First-principles data

Compound  Symmetry  System  Method  Result
cesium palladium bromide Cs2PdBr6  P-3m1, #164  -  r²SCAN+rVV10  mean atomic volume 32.9 Å^3/atom
CaLu2Te2Br4  C2/m, #12  start: r²SCAN  G0W0@r²SCAN  smallest direct quasiparticle gap from G0W0 on top of r2SCAN 3.60 eV; energy difference between the lowest direct and fundamental quasiparticle gaps (G₀W₀, r²SCAN starting point) 0.11 eV